DFT results

Q: What does GGA-PBE give for ordered In1.5Ga0.5SeS2 (P1)?
A: The alloy formation enthalpy from the R3 parent compounds In3GaS6 and In3GaSe6 is 8.008 meV per atom.